amorphous 89SiO₂·11GeO₂ | r2SCAN+rVV10 (remark: a learned potential made the glass; this method failed its lab check; its conductivities tend to be low) | κAF at 600 K: 1.03 W/m-K
amorphous Hf₀.₈₈Al₀.₁₂O₀.₇₇₆N₀.₇₇₆ | r2SCAN+rVV10 (remark: a learned potential made the glass; this method failed its lab check; its conductivities tend to be low) | κAF at 600 K: 0.961 W/m-K